Calculated properties

DFT (r2SCAN) run on BeGeN2 in I-42d, +1.6% biaxial strain in the (001) plane finished: strain along the (001) plane normal = -1.272 %
DFT (r2SCAN) run on Al₃P₂Sb in I4̄m2, tetragonal, +1% biaxial strain in the (001) plane finished: strain along the (001) plane normal = -0.997 %